DFT results

| Compound | Space group | System | Functional | Remark | Result |
|---|---|---|---|---|---|
| tetragonal BaSc2As2(101) slab | I4/mmm | 8.3 Å thick | vdW-DF-cx | - | density of electronic states g(E) within roughly 0.2 eV on either side of the Fermi level 1.015 states/eV per atom |
| tetragonal CaLaS2(110) slab | P4/mmm | 14.3 Å thick | HISS+SOC | doubtful: it includes the strain energy of another functional's geometry | surface energy per unit area 0.58 J/m^2 |
| tetragonal SrMg6Al2 | P4/mmm | neutral interstitial N atom, 72-atom supercell | AM05 | - | density of electronic states g(E) within roughly 0.4 eV on either side of the Fermi level 0.449 states/eV per atom |
| trigonal Ag4Cu5 | P3m1 | - | SevenNet-l3i5 (machine-learned potential) | - | arithmetic mean of the Voigt and Reuss shear moduli 30.33 GPa; Hill-averaged Young's modulus 83.53 GPa; elastic stiffness constant C11 170.1 GPa; elastic stiffness constant C12 99.28 GPa; elastic stiffness constant C13 77.90 GPa; elastic stiffness constant C33 170.8 GPa |